| Compound | Space group | Case | Theory | Remark | Result |
|---|---|---|---|---|---|
| perovskite strontium cobaltite | - | ε_biax = -2.4% in the (001) plane, all other strains zero | PET-OMat-S (machine-learned potential) | - | strain energy Es 12.21 meV atom⁻¹; average in-plane stress (σxx + σyy)/2 (tensile > 0) -7.477 GPa |
| Na6O2BrI | P4/mmm | +1% biaxial strain in the (100) plane | MACE-MPA-0 (machine-learned potential) | - | strain energy Es 0.872 meV atom⁻¹; average in-plane stress (σxx + σyy)/2 (tensile > 0) 0.660 GPa |
| α-sodium disulfide | - | ε_biax = +2.4% in the (0001) plane, all other strains zero | PET-OMAD-S+D3(BJ) (machine-learned potential) | - | strain energy Es 5.639 meV atom⁻¹; average in-plane stress (σxx + σyy)/2 (tensile > 0) 1.687 GPa |
| Fe-Co compound Fe₆Co | C2/m | uniaxial strain ε = -0.5% along [001] | PET-OMat-S (machine-learned potential) | - | strain energy Es 0.206 meV atom⁻¹; uniaxial stress (tension positive) -1.208 GPa |
| magnesium titanium tin oxide (Mg₂TiSn₃O₁₀) | Cm | ε_biax = +2.25% in the (001) plane, all other strains zero | rigid-ion Morse (force field) | - | strain energy Es 14.41 meV atom⁻¹; average in-plane stress (σxx + σyy)/2 (tensile > 0) 7.628 GPa |
| 1T-hafnium diselenide | - | ε_biax = +3% in the (0001) plane, all other strains zero | PBE+D3(BJ) | - | strain energy Es 18.17 meV atom⁻¹; average in-plane stress (σxx + σyy)/2 (tensile > 0) 3.829 GPa |
| BaTiO3 | Amm2 | -2% biaxial strain in the (001) plane | rigid-ion Morse (force field) | doubtful | strain energy Es 11.62 meV atom⁻¹; average in-plane stress (σxx + σyy)/2 (tensile > 0) -7.470 GPa |
| scandium cobalt silicide (ScCo₄Si) | P6̄m2 | ε_biax = +2.4% in the (0001) plane, all other strains zero | DFT (PBE) | doubtful | strain energy Es 14.80 meV atom⁻¹ |
| Sc3InN4 | I4/mmm | +1% biaxial strain in the (001) plane | DFT (PBEsol) | - | strain energy Es 2.746 meV atom⁻¹; average in-plane stress (σxx + σyy)/2 (tensile > 0) 3.799 GPa |
| cadmium zinc selenide (CdZn₄Se₅) | I4̄m2 | [110]–[001] shear strain: +2.25% | Stillinger-Weber (force field) | - | strain energy Es 1.139 meV atom⁻¹; tangential stress 0.712 GPa |
| TiTa5Al2C4 | P3m1 | -2.4% uniaxial strain along [11-20] | PET-MAD-S 1.6 (machine-learned potential) | - | strain energy Es 5.920 meV atom⁻¹; uniaxial stress (tension positive) -6.081 GPa |
| Y₂Se₂HI | Pmm2 | (010) biaxial strain, ε = -1.5% | DFT (PBEsol) | - | strain energy Es 3.557 meV atom⁻¹; average in-plane stress (σxx + σyy)/2 (tensile > 0) -1.591 GPa |
| Cu₃AsS₄ | Pmn2₁ | (001) biaxial strain, ε = +1.6% | r2SCAN meta-GGA | - | strain energy Es 4.313 meV atom⁻¹; average in-plane stress (σxx + σyy)/2 (tensile > 0) 2.542 GPa |
| epsilon-cobalt monosilicide | - | uniaxial strain ε = +1% along [001] | GFN1-xTB (tight binding) | - | strain energy Es 0.846 meV atom⁻¹; uniaxial stress (tension positive) 2.320 GPa |
| cinnabar-type mercury(II) oxide | - | (0001) biaxial strain, ε = -1.5% | DFT-LDA | - | strain energy Es 1.369 meV atom⁻¹; average in-plane stress (σxx + σyy)/2 (tensile > 0) -0.969 GPa |
| rock-salt TiN | Fm-3m | +3% biaxial strain in the (110) plane | MEAM (force field) | - | strain energy Es 30.77 meV atom⁻¹; average in-plane stress (σxx + σyy)/2 (tensile > 0) 16.52 GPa |
| tungsten molybdenum oxide (WMoO₆) | - | sheet, +0.8% in-plane biaxial strain | DFT (PBEsol) | - | strain energy Es 1.815 meV atom⁻¹; mean in-plane stress (σxx + σyy)/2 (negative in compression) 2.418 N/m |
| V3C2F | P-4m2 | +1.2% biaxial strain in the (001) plane | PET-OMat-S (machine-learned potential) | - | strain energy Es 527.9 meV atom⁻¹; average in-plane stress (σxx + σyy)/2 (tensile > 0) 4.116 GPa |
| gallium aluminum arsenide (Ga₂AlAs₃) | Imm2 | (001) biaxial strain, ε = +2% | GFN1-xTB (tight binding) | - | strain energy Es 4.411 meV atom⁻¹; average in-plane stress (σxx + σyy)/2 (tensile > 0) 1.444 GPa |
| SiGe | Pmma | +3.6% shear strain between [010] and [100] | Tersoff (force field) | - | strain energy Es 3.556 meV atom⁻¹; tangential stress 1.482 GPa |
| cubic BZO | - | uniaxial strain ε = +2.4% along [111] | PET-OMAD-S (machine-learned potential) | - | strain energy Es 5.261 meV atom⁻¹; uniaxial stress (tension positive) 4.771 GPa |
| gray selenium | - | uniaxial strain ε = +2% along [112̄0] | r2SCAN+D3(BJ) | - | strain energy Es 0.260 meV atom⁻¹; uniaxial stress (tension positive) 0.179 GPa |
| rubidium gold selenide (RbAu₃Se₂) | P3̄m1 | (0001) biaxial strain, ε = +3.6% | PET-OMat-S (machine-learned potential) | - | strain energy Es 2.958 meV atom⁻¹; average in-plane stress (σxx + σyy)/2 (tensile > 0) 0.403 GPa |
| Al₂NP | P3m1 | (101̄0) biaxial strain, ε = -1.2% | SCAN | - | strain energy Es 3.620 meV atom⁻¹; average in-plane stress (σxx + σyy)/2 (tensile > 0) -3.244 GPa |
| Ta₇WC₆Si₂ | Cm | uniaxial strain ε = +1.6% along [001] | MACE-MPA-0 (machine-learned potential) | - | strain energy Es 2.304 meV atom⁻¹; uniaxial stress (tension positive) 3.638 GPa |
| cadmium zinc sulfide (CdZn₂S₃) | P3m1 | (0001) biaxial strain, ε = -2.4% | PET-MAD-S 1.6 (machine-learned potential) | - | strain energy Es 9.820 meV atom⁻¹; average in-plane stress (σxx + σyy)/2 (tensile > 0) -3.128 GPa |
| NiCuAl | P3m1 | +1.2% biaxial strain in the (10-10) plane | PET-OMAD-S (machine-learned potential) | - | strain energy Es 2.598 meV atom⁻¹; average in-plane stress (σxx + σyy)/2 (tensile > 0) 2.843 GPa |
| Ru-Rh-Co compound Ru₂RhCo | Pmm2 | ε_biax = +3% in the (001) plane, all other strains zero | DFT (PBEsol) | doubtful | strain energy Es 46.75 meV atom⁻¹ |
| W-Mo compound WMo | Cmmm | uniaxial strain ε = +1% along [001] | EAM (force field) | - | strain energy Es 1.791 meV atom⁻¹; uniaxial stress (tension positive) 3.628 GPa |
| ZrTi4N5 | I4/m | +2.4% uniaxial strain along [100], other dimensions held | GFN1-xTB (tight binding) | - | strain energy Es 6.744 meV atom⁻¹; uniaxial stress (tension positive) 8.386 GPa |
| Sb₂SSeI₂ | - | sheet, +3% in-plane biaxial strain | PET-MAD-S 1.6+D3(BJ) (machine-learned potential) | - | strain energy Es 4.400 meV atom⁻¹; mean in-plane stress (σxx + σyy)/2 (negative in compression) 0.700 N/m |
| orthorhombic dicalcium silicide | - | uniaxial strain ε = -2% along [010] | DFT (PBEsol) | - | strain energy Es 1.943 meV atom⁻¹; uniaxial stress (tension positive) -1.137 GPa |